Calculated properties

[transition-state theory with Eckart tunneling on PBE0-D3(BJ)//ωB97X-D3(BJ)] gas-phase reaction Si(CH3)3(N(CH3)2) + cyclo[NHSiH2NHSiH2] → Si(CH3)3(NHSiH2NHSiH2N(CH3)2), second reactant: a molecular model of a silazane ring of two Si; surface modeled: silicon nitride (remark: not checked against measurements; a structure keeps a stray imaginary mode): base-10 logarithm of the limiting high-pressure rate constant k_∞ in cm³ molecule⁻¹ s⁻¹ at 100 °C = -23.3, base-10 logarithm of the limiting high-pressure rate constant k_∞ in cm³ molecule⁻¹ s⁻¹ at 200 °C = -22.0, base-10 logarithm of the limiting high-pressure rate constant k_∞ in cm³ molecule⁻¹ s⁻¹ at 300 °C = -21.1, base-10 logarithm of the limiting high-pressure rate constant k_∞ in cm³ molecule⁻¹ s⁻¹ at 400 °C = -20.5
[transition-state theory with Eckart tunneling on CCSD(T)//ωB97X-D3(BJ)] gas-phase silylation reaction Si(CH3)4 + Si2H6 → CH3Si(CH3)2SiH3 + SiH3CH3 (remark: not checked against measurements): base-10 logarithm of the limiting high-pressure rate constant k_∞ in cm³ molecule⁻¹ s⁻¹ at 100 °C = -65.7, base-10 logarithm of the limiting high-pressure rate constant k_∞ in cm³ molecule⁻¹ s⁻¹ at 200 °C = -54.9, base-10 logarithm of the limiting high-pressure rate constant k_∞ in cm³ molecule⁻¹ s⁻¹ at 300 °C = -47.8, base-10 logarithm of the limiting high-pressure rate constant k_∞ in cm³ molecule⁻¹ s⁻¹ at 400 °C = -42.8
[transition-state theory with Eckart tunneling on ωB97M-V//ωB97X-D3(BJ)] gas-phase protolysis Si(CH3)3(N(CH3)2) + CH3OH → Si(CH3)2(N(CH3)2)(OCH3) + CH4 (remark: this method missed its lab check on rates): base-10 logarithm of the limiting high-pressure rate constant k_∞ in cm³ molecule⁻¹ s⁻¹ at 100 °C = -39.7, base-10 logarithm of the limiting high-pressure rate constant k_∞ in cm³ molecule⁻¹ s⁻¹ at 200 °C = -34.6, base-10 logarithm of the limiting high-pressure rate constant k_∞ in cm³ molecule⁻¹ s⁻¹ at 300 °C = -31.2, base-10 logarithm of the limiting high-pressure rate constant k_∞ in cm³ molecule⁻¹ s⁻¹ at 400 °C = -28.7
[transition-state theory with Eckart tunneling on PW6B95-D3(BJ)//ωB97X-D3(BJ)] gas-phase reaction HN(CH3)2 + Si(OCH3)(OSiH3)3 → CH3OH + Si(OSiH3)3(N(CH3)2), second reactant: a molecular model of a methoxy group; surface modeled: silica (remark: not checked against measurements): base-10 logarithm of the limiting high-pressure rate constant k_∞ in cm³ molecule⁻¹ s⁻¹ at 100 °C = -30.1, base-10 logarithm of the limiting high-pressure rate constant k_∞ in cm³ molecule⁻¹ s⁻¹ at 200 °C = -27.4, base-10 logarithm of the limiting high-pressure rate constant k_∞ in cm³ molecule⁻¹ s⁻¹ at 300 °C = -25.5, base-10 logarithm of the limiting high-pressure rate constant k_∞ in cm³ molecule⁻¹ s⁻¹ at 400 °C = -24.2
[transition-state theory with Eckart tunneling on ωB97M-V//ωB97X-D3(BJ)] the gas-phase reaction Hf(MeCp)2(CH3)2 + cyclo[NHSiH2NHSiH2] → Hf(cyclo[NSiH2NHSiH2])(MeCp)(CH3)2 + MeCpH, second reactant: a molecular model of a silazane ring of two Si; surface modeled: silicon nitride; MeCpH: 1-methylcyclopentadiene (remark: not checked against measurements; a structure keeps a stray imaginary mode): base-10 logarithm of the limiting high-pressure rate constant k_∞ in cm³ molecule⁻¹ s⁻¹ at 100 °C = -32.6, base-10 logarithm of the limiting high-pressure rate constant k_∞ in cm³ molecule⁻¹ s⁻¹ at 200 °C = -29.1, base-10 logarithm of the limiting high-pressure rate constant k_∞ in cm³ molecule⁻¹ s⁻¹ at 300 °C = -26.8, base-10 logarithm of the limiting high-pressure rate constant k_∞ in cm³ molecule⁻¹ s⁻¹ at 400 °C = -25.1
[transition-state theory with Eckart tunneling on ωB97M-V//ωB97X-D3(BJ)] the gas-phase protolysis SiH3N(CH3)2 + HCOOH → SiH2(N(CH3)2)(OCHO) + H2 (remark: this method missed its lab check on rates): base-10 logarithm of the limiting high-pressure rate constant k_∞ in cm³ molecule⁻¹ s⁻¹ at 100 °C = -27.2, base-10 logarithm of the limiting high-pressure rate constant k_∞ in cm³ molecule⁻¹ s⁻¹ at 200 °C = -24.7, base-10 logarithm of the limiting high-pressure rate constant k_∞ in cm³ molecule⁻¹ s⁻¹ at 300 °C = -23.0, base-10 logarithm of the limiting high-pressure rate constant k_∞ in cm³ molecule⁻¹ s⁻¹ at 400 °C = -21.8
[transition-state theory with Eckart tunneling on PW6B95-D3(BJ)//ωB97X-D3(BJ)] reaction of ZrCl4 with H2O2 to form Zr(OOH)Cl3 and HCl in the gas phase (remark: the same calculation in ωB97M-V missed its lab check on rates): base-10 logarithm of the limiting high-pressure rate constant k_∞ in cm³ molecule⁻¹ s⁻¹ at 100 °C = -14.9, base-10 logarithm of the limiting high-pressure rate constant k_∞ in cm³ molecule⁻¹ s⁻¹ at 200 °C = -14.7, base-10 logarithm of the limiting high-pressure rate constant k_∞ in cm³ molecule⁻¹ s⁻¹ at 300 °C = -14.5, base-10 logarithm of the limiting high-pressure rate constant k_∞ in cm³ molecule⁻¹ s⁻¹ at 400 °C = -14.3
[transition-state theory with Eckart tunneling on PBE0-D3(BJ)//ωB97X-D3(BJ)] gas-phase reaction CH3CH2OH + Si(OCH3)(OSiH3)3 → CH3OH + Si(OSiH3)3(OCH2CH3), second reactant: a molecular model of a methoxy group; surface modeled: silica (remark: not checked against measurements): base-10 logarithm of the limiting high-pressure rate constant k_∞ in cm³ molecule⁻¹ s⁻¹ at 100 °C = -27.1, base-10 logarithm of the limiting high-pressure rate constant k_∞ in cm³ molecule⁻¹ s⁻¹ at 200 °C = -25.0, base-10 logarithm of the limiting high-pressure rate constant k_∞ in cm³ molecule⁻¹ s⁻¹ at 300 °C = -23.5, base-10 logarithm of the limiting high-pressure rate constant k_∞ in cm³ molecule⁻¹ s⁻¹ at 400 °C = -22.4
[transition-state theory with Eckart tunneling on CCSD(T)//ωB97X-D3(BJ)] the gas-phase protolysis TiBr4 + H2O2 → Ti(OOH)Br3 + HBr (remark: the same calculation in ωB97M-V missed its lab check on rates; its basis overbinds saddles with such heavy atoms, so the barrier is probably too low): base-10 logarithm of the limiting high-pressure rate constant k_∞ in cm³ molecule⁻¹ s⁻¹ at 100 °C = -17.6, base-10 logarithm of the limiting high-pressure rate constant k_∞ in cm³ molecule⁻¹ s⁻¹ at 200 °C = -16.9, base-10 logarithm of the limiting high-pressure rate constant k_∞ in cm³ molecule⁻¹ s⁻¹ at 300 °C = -16.4, base-10 logarithm of the limiting high-pressure rate constant k_∞ in cm³ molecule⁻¹ s⁻¹ at 400 °C = -16.0
[transition-state theory with Eckart tunneling on PBE0-D3(BJ)//ωB97X-D3(BJ)] gas-phase abstraction TiCpCl3 + H → TiCpCl2 + HCl (remark: not checked against measurements): base-10 logarithm of the limiting high-pressure rate constant k_∞ in cm³ molecule⁻¹ s⁻¹ at 100 °C = -12.7, base-10 logarithm of the limiting high-pressure rate constant k_∞ in cm³ molecule⁻¹ s⁻¹ at 200 °C = -12.3, base-10 logarithm of the limiting high-pressure rate constant k_∞ in cm³ molecule⁻¹ s⁻¹ at 300 °C = -12.1, base-10 logarithm of the limiting high-pressure rate constant k_∞ in cm³ molecule⁻¹ s⁻¹ at 400 °C = -11.8
[transition-state theory with Eckart tunneling on PBE0-D3(BJ)//ωB97X-D3(BJ)] gas-phase oxidative-addition pathway from Co(CO)3 + N2H4 to Co(NH2)2(CO)3 (remark: the same calculation in ωB97M-V missed its lab check on rates; may be far slower at low pressure): base-10 logarithm of the limiting high-pressure rate constant k_∞ in cm³ molecule⁻¹ s⁻¹ at 100 °C = -25.4, base-10 logarithm of the limiting high-pressure rate constant k_∞ in cm³ molecule⁻¹ s⁻¹ at 200 °C = -23.6, base-10 logarithm of the limiting high-pressure rate constant k_∞ in cm³ molecule⁻¹ s⁻¹ at 300 °C = -22.2, base-10 logarithm of the limiting high-pressure rate constant k_∞ in cm³ molecule⁻¹ s⁻¹ at 400 °C = -21.0
[transition-state theory with Eckart tunneling on PBE0-D3(BJ)//ωB97X-D3(BJ)] gas-phase silylation reaction Co(CH2CHCH2)(CO)3 + SiH4 → Co(SiH3)(CO)3 + CH3CHCH2 (remark: not checked against measurements; part of the path wasn't followed, so the barrier may be higher): base-10 logarithm of the limiting high-pressure rate constant k_∞ in cm³ molecule⁻¹ s⁻¹ at 100 °C = -25.6, base-10 logarithm of the limiting high-pressure rate constant k_∞ in cm³ molecule⁻¹ s⁻¹ at 200 °C = -23.0, base-10 logarithm of the limiting high-pressure rate constant k_∞ in cm³ molecule⁻¹ s⁻¹ at 300 °C = -21.2, base-10 logarithm of the limiting high-pressure rate constant k_∞ in cm³ molecule⁻¹ s⁻¹ at 400 °C = -19.9
[transition-state theory with Eckart tunneling on CCSD(T)//ωB97X-D3(BJ)] gas-phase reaction CH3CH2SH + cyclo[CH2SiH2CH2SiH2] → CH3CH2SSiH2CH2SiH2CH3, second reactant: a molecular model of a carbosilane ring of two Si; surface modeled: a low-k organosilicate (remark: not checked against measurements): base-10 logarithm of the limiting high-pressure rate constant k_∞ in cm³ molecule⁻¹ s⁻¹ at 100 °C = -39.1, base-10 logarithm of the limiting high-pressure rate constant k_∞ in cm³ molecule⁻¹ s⁻¹ at 200 °C = -34.1, base-10 logarithm of the limiting high-pressure rate constant k_∞ in cm³ molecule⁻¹ s⁻¹ at 300 °C = -30.7, base-10 logarithm of the limiting high-pressure rate constant k_∞ in cm³ molecule⁻¹ s⁻¹ at 400 °C = -28.3
[transition-state theory with Eckart tunneling on CCSD(T)//ωB97X-D3(BJ)] gas-phase silylation reaction SiH(CH3)3 + Si2H6 → CH3SiH(CH3)SiH3 + SiH3CH3 (remark: not checked against measurements): base-10 logarithm of the limiting high-pressure rate constant k_∞ in cm³ molecule⁻¹ s⁻¹ at 100 °C = -65.7, base-10 logarithm of the limiting high-pressure rate constant k_∞ in cm³ molecule⁻¹ s⁻¹ at 200 °C = -54.9, base-10 logarithm of the limiting high-pressure rate constant k_∞ in cm³ molecule⁻¹ s⁻¹ at 300 °C = -47.9, base-10 logarithm of the limiting high-pressure rate constant k_∞ in cm³ molecule⁻¹ s⁻¹ at 400 °C = -43.0
[transition-state theory with Eckart tunneling on PBE0-D3(BJ)//ωB97X-D3(BJ)] gas-phase silylation reaction TiI4 + SiHCl3 → Ti(SiCl3)I3 + HI (remark: not checked against measurements): base-10 logarithm of the limiting high-pressure rate constant k_∞ in cm³ molecule⁻¹ s⁻¹ at 100 °C = -38.2, base-10 logarithm of the limiting high-pressure rate constant k_∞ in cm³ molecule⁻¹ s⁻¹ at 200 °C = -33.2, base-10 logarithm of the limiting high-pressure rate constant k_∞ in cm³ molecule⁻¹ s⁻¹ at 300 °C = -29.8, base-10 logarithm of the limiting high-pressure rate constant k_∞ in cm³ molecule⁻¹ s⁻¹ at 400 °C = -27.5
[transition-state theory with Eckart tunneling on CCSD(T)//ωB97X-D3(BJ)] the gas-phase oxidative addition Mo(CO)5 + HI → MoHI(CO)5 (remark: the same calculation in ωB97M-V missed its lab check on rates; in ωB97M-V at 300 °C it's limited by collisions, so only an upper bound; part of the path wasn't followed, so the barrier may be higher; one step's saddle wasn't found in DFT; overstated, as the saddle lies below the reactants; may be far slower at low pressure; its basis overbinds saddles with such heavy atoms, so the barrier is probably too low): base-10 logarithm of the limiting high-pressure rate constant k_∞ in cm³ molecule⁻¹ s⁻¹ at 100 °C = -9.6, base-10 logarithm of the limiting high-pressure rate constant k_∞ in cm³ molecule⁻¹ s⁻¹ at 200 °C = -9.6, base-10 logarithm of the limiting high-pressure rate constant k_∞ in cm³ molecule⁻¹ s⁻¹ at 300 °C = -9.5, base-10 logarithm of the limiting high-pressure rate constant k_∞ in cm³ molecule⁻¹ s⁻¹ at 400 °C = -9.5
[transition-state theory with Eckart tunneling on ωB97M-V//ωB97X-D3(BJ)] bimolecular gas-phase exchange TiCl4 + Si2H6 → TiHCl3 + SiH3SiH2Cl (remark: not checked against measurements): base-10 logarithm of the limiting high-pressure rate constant k_∞ in cm³ molecule⁻¹ s⁻¹ at 100 °C = -30.4, base-10 logarithm of the limiting high-pressure rate constant k_∞ in cm³ molecule⁻¹ s⁻¹ at 200 °C = -26.8, base-10 logarithm of the limiting high-pressure rate constant k_∞ in cm³ molecule⁻¹ s⁻¹ at 300 °C = -24.5, base-10 logarithm of the limiting high-pressure rate constant k_∞ in cm³ molecule⁻¹ s⁻¹ at 400 °C = -22.8
[transition-state theory with Eckart tunneling on PW6B95-D3(BJ)//ωB97X-D3(BJ)] gas-phase ligand exchange Rh(acac)(cod) + Zn(C2H5)2 → Rh(C2H5)(cod) + Zn(C2H5)(acac), acac: acetylacetonate, cod: 1,5-cyclooctadiene (remark: not checked against measurements; part of the path wasn't followed, so the barrier may be higher): base-10 logarithm of the limiting high-pressure rate constant k_∞ in cm³ molecule⁻¹ s⁻¹ at 100 °C = -18.8, base-10 logarithm of the limiting high-pressure rate constant k_∞ in cm³ molecule⁻¹ s⁻¹ at 200 °C = -18.3, base-10 logarithm of the limiting high-pressure rate constant k_∞ in cm³ molecule⁻¹ s⁻¹ at 300 °C = -18.0, base-10 logarithm of the limiting high-pressure rate constant k_∞ in cm³ molecule⁻¹ s⁻¹ at 400 °C = -17.7
[transition-state theory with Eckart tunneling on PBE0-D3(BJ)//ωB97X-D3(BJ)] addition MoO2I2(g) + HCHO(g) → Mo(HCOO)(OH)I2(g) (remark: not checked against measurements; needs a change of spin, so may be far slower; may be far slower at low pressure; a path in another spin may be far faster): log10(k_∞/cm³ molecule⁻¹ s⁻¹) at 100 °C on the singlet surface = -40.8, log10(k_∞/cm³ molecule⁻¹ s⁻¹) at 200 °C on the singlet surface = -35.9, log10(k_∞/cm³ molecule⁻¹ s⁻¹) at 300 °C on the singlet surface = -32.5, log10(k_∞/cm³ molecule⁻¹ s⁻¹) at 400 °C on the singlet surface = -30.0
[transition-state theory with Eckart tunneling on r2SCAN-D4//ωB97X-D3(BJ) (ωB97X-V for some structures)] gas-phase reaction Ru(C6H6) + Si(NH2)4 → RuH(NHSi(NH2)3)(C6H6), second reactant: a molecular model of an amino group; surface modeled: silicon nitride (remark: not checked against measurements; in ωB97M-V at 300 °C it's limited by collisions, so only an upper bound; another of the model's groups binds in the highest saddle, which may lie too low; needs a change of spin, so may be far slower; overstated, as the saddle lies below the reactants): log10(k_∞/cm³ molecule⁻¹ s⁻¹) at 100 °C on the singlet surface = -9.5, log10(k_∞/cm³ molecule⁻¹ s⁻¹) at 200 °C on the singlet surface = -9.5, log10(k_∞/cm³ molecule⁻¹ s⁻¹) at 300 °C on the singlet surface = -9.5, log10(k_∞/cm³ molecule⁻¹ s⁻¹) at 400 °C on the singlet surface = -9.4
[transition-state theory with Eckart tunneling on PW6B95-D3(BJ)//ωB97X-D3(BJ)] gas-phase ligand exchange via proton transfer Al(CH3)3 + (CH3)3CNH2 → Al((CH3)3CNH)(CH3)2 + CH4 (remark: the same calculation in ωB97M-V missed its lab check on rates): base-10 logarithm of the limiting high-pressure rate constant k_∞ in cm³ molecule⁻¹ s⁻¹ at 100 °C = -17.1, base-10 logarithm of the limiting high-pressure rate constant k_∞ in cm³ molecule⁻¹ s⁻¹ at 200 °C = -16.7, base-10 logarithm of the limiting high-pressure rate constant k_∞ in cm³ molecule⁻¹ s⁻¹ at 300 °C = -16.4, base-10 logarithm of the limiting high-pressure rate constant k_∞ in cm³ molecule⁻¹ s⁻¹ at 400 °C = -16.1
[transition-state theory with Eckart tunneling on r2SCAN-D4//ωB97X-D3(BJ)] bimolecular gas-phase exchange NbBr5 + AlH3 → NbHBr4 + AlH2Br (remark: not checked against measurements; in ωB97M-V at 300 °C it's limited by collisions, so only an upper bound; overstated, as the saddle lies below the reactants): base-10 logarithm of the limiting high-pressure rate constant k_∞ in cm³ molecule⁻¹ s⁻¹ at 100 °C = -9.4, base-10 logarithm of the limiting high-pressure rate constant k_∞ in cm³ molecule⁻¹ s⁻¹ at 200 °C = -9.3, base-10 logarithm of the limiting high-pressure rate constant k_∞ in cm³ molecule⁻¹ s⁻¹ at 300 °C = -9.3, base-10 logarithm of the limiting high-pressure rate constant k_∞ in cm³ molecule⁻¹ s⁻¹ at 400 °C = -9.3
[transition-state theory with Eckart tunneling on PBE0-D3(BJ)//ωB97X-D3(BJ)] reaction of Al(CH3)3 with HCOOH to form Al(HCOO)(CH3)2 and CH4 in the gas phase (remark: the same calculation in ωB97M-V missed its lab check on rates; in ωB97M-V at 300 °C it's limited by collisions, so only an upper bound; overstated, as the saddle lies below the reactants): base-10 logarithm of the limiting high-pressure rate constant k_∞ in cm³ molecule⁻¹ s⁻¹ at 100 °C = -9.4, base-10 logarithm of the limiting high-pressure rate constant k_∞ in cm³ molecule⁻¹ s⁻¹ at 200 °C = -9.3, base-10 logarithm of the limiting high-pressure rate constant k_∞ in cm³ molecule⁻¹ s⁻¹ at 300 °C = -9.3, base-10 logarithm of the limiting high-pressure rate constant k_∞ in cm³ molecule⁻¹ s⁻¹ at 400 °C = -9.3
[transition-state theory with Eckart tunneling on PW6B95-D3(BJ)//ωB97X-D3(BJ)] gas-phase oxidative addition Ru(Me-amd)2(CO) + HCl → RuH(Me-amd)2Cl(CO), Me-amd: N,N'-dimethylacetamidinate (remark: the same calculation in ωB97M-V missed its lab check on rates; part of the path wasn't followed, so the barrier may be higher; one step's saddle wasn't found in DFT; overstated, as the saddle lies below the reactants; may be far slower at low pressure): base-10 logarithm of the limiting high-pressure rate constant k_∞ in cm³ molecule⁻¹ s⁻¹ at 100 °C = -11.4, base-10 logarithm of the limiting high-pressure rate constant k_∞ in cm³ molecule⁻¹ s⁻¹ at 200 °C = -11.7, base-10 logarithm of the limiting high-pressure rate constant k_∞ in cm³ molecule⁻¹ s⁻¹ at 300 °C = -11.9, base-10 logarithm of the limiting high-pressure rate constant k_∞ in cm³ molecule⁻¹ s⁻¹ at 400 °C = -12.0